Computed values

When an ordered monolayer of the phosphonic acid C11H26NO3P (R-PO(OH)2 → RPO3H* + H*, R = 11-aminoundecyl, H* on a surface anion) on bare (101)-oriented anatase TiO$_{2}$ substrate (coverage 2.58 molecules nm⁻², 1 per surface cell) is calculated with rev-vdW-DF2 (remark: this kind of calculation missed its lab check), the SAM thickness (uncoated surface's top atom to molecules' top atom, H atoms excluded) is 9.0 Å.

We ran r2SCAN on HSE06 geometries on Ga on Si's site next to S on C's site in 4H-SiC (P63mc) (4H polytype, charge 0, spin 1/2, on the hexagonal site of C and the hexagonal site of Si, about C1 symmetry, nucleus: Si with 3 C at 1.83 to 1.84 Å and 1 S at 2.19 Å, with the most spin) (remark: may not be the lowest state of this charge; the cell is far too small for this state; sensitive to the k-mesh; the isotropic part lacks core polarization) and found that its Si-29 contact hyperfine constant is -32.3 MHz and its ²⁹Si dipolar hyperfine coupling T (A∥ = a$_{iso}$ + 2T) is -14.9 MHz.

We ran HSE06 hybrid DFT on the complex formed by La replacing Zr and La replacing Zr in ordered Hf$_{0.5}$Zr$_{0.5}$O$_{2}$ (Pc) (polar orthorhombic phase, Hf and Zr in alternate (001) planes, charge -1, spin 1/2, about C1 symmetry, nucleus: Hf with 7 O at 1.98 to 2.30 Å, 3.97 Å from the atom with the most spin) (remark: this charge is never the stable one; the isotropic part lacks core polarization) and found that its smallest-magnitude principal value of the ¹⁷⁷Hf hyperfine tensor is 9.82 MHz, its ¹⁷⁷Hf principal hyperfine coupling constant (middle by magnitude) is 10.1 MHz and its ¹⁷⁷Hf principal hyperfine coupling constant (largest in magnitude) is 24.7 MHz.

We ran HISS on Y on Zr's site in monoclinic ZrO2 (P21/c) (net spin 2 μB at charge +1 and 1 μB at charge 0, in a metastable form at charge +1) (remark: the same atoms are lower as another defect) and found that its total mass-weighted distortion ΔQ (+1/0) is 2.69 amu^½ Å and its largest shift in atomic position between the relaxed +1 and 0 charge states is 0.17 Å.

We ran finite-field PBEsol on those unreacted O-H bonds that were held in place (1 per cell) around the step N-H* + HfCl4 → N-HfCl3* + HCl on aminated monoclinic HfO$_{2}$(001) bearing 3.8 μ-NH$_{2}$ and 3.8 μ-OH per nm² (cell area 1.1 nm²) (remark: not checked against measurements; the product may have lower forms; each bond is taken as a local mode) and found that its total IR absorption intensity of these bonds' stretches in the step's product state (E-field along the surface normal) is 2 km/mol.

We ran optB88-vdW//rev-vdW-DF2 on SiCl$_{4}$ on Rh(100) (remark: the same calculation in rev-vdW-DF2 missed its lab check) and found that its adsorbate binding energy (negative = attractive) is -0.71 eV and its energy of formation from HCl(g), SiH$_{4}$(g) and H$_{2}$(g) is -3.97 eV.

We ran RPBE//r2SCAN+rVV10 on the reaction O(surface) + 2 HF(g) → 2 F(surface) + H2O(g) on bare hexagonal La$_{2}$O$_{3}$(0001) after exchange of 3.3 O/nm², each for 2 F (1.20 nm² surface cell) (remark: not checked against measurements; a rebuilt layer, which a real surface needn't reach) and found that its average reaction energy from zero to this coverage is -2.99 eV and its mean reaction energy between 1.7 nm⁻² and this coverage is -3.86 eV.

We ran PBEsol ΔSCF on r2SCAN geometries on the complex formed by a missing Cd atom and Cl replacing Te in CdTe (charge -1, atom: Te with 3 Cd at 2.77 to 2.79 Å, 2.5 Å from the defect) (remark: such values missed their lab check, which had only other elements) and found that its Te 3d core-level shift (CLS) referenced to the ideal bulk crystal is -0.67 eV.

We ran PBEsol ΔSCF on r2SCAN+rVV10 geometries on an O atom (in a molecule with no bond to the surface; bonded to H and C; accepting an H bond from N, donating an H bond to N) of intact adsorbed tBuCOOH on (0001) face of beta-Si$_{3}$N$_{4}$ bearing 6.0 NH$_{2}$ and 6.0 NH species per square nanometre (at a coverage of 0.67/nm²) (remark: its lab check passed, but had no case like this) and found that its O 1s BE (vs. E$_{vac}$ of the adsorbate-free surface, one-point calibration to experiment) is 536.62 eV.

When the band of the O-H stretch of weakly hydrogen-bonded OH bonded to Si (one mode per cell) at the reacting site after the step O-H* + HfCl4 → O-HfCl3* + HCl on α-quartz SiO$_{2}$(0001) surface with 9.7 geminal silanols/nm² (cell area 1.4 nm²) is calculated with rev-vdW-DF2 (remark: such values missed their lab check in r2SCAN+rVV10; the product may have lower forms), the wave number (harmonic) is 3609 1/cm.

When Si–O bond scission by water in the low-k SiOCH cluster model Si(CH$_{3}$)(OH)$_{2}$–OSiH$_{3}$ under aqueous conditions (no further explicit waters, etchant at 1 mol/L, associative path) is calculated with DLPNO-CCSD(T)/CBS//B3LYP-D4 plus ωB97M-V/SMD solvation (remark: this method missed its lab check; the change with temperature is unreliable), the common logarithm of the transition-state theory (TST) rate per bond per second in pure water at 80 °C is -11.6 and the common logarithm of the transition-state theory (TST) rate per bond per second in pure water at 160 °C is -8.0.

When a C atom (in C2H5; bonded to 2 H and C, and to In of the surface) of the adsorbed product of the step ZnEt2 → ZnEt* + Et* on clean InAs(110) slab (at a coverage of 0.64/nm²) is calculated with r2SCAN ΔSCF on r2SCAN+rVV10 geometries (remark: its lab check passed, but had no case like this; the product may have lower forms), the C 1s BE (vs. E$_{vac}$ of the adsorbate-free surface, one-point calibration to experiment) is 287.97 eV.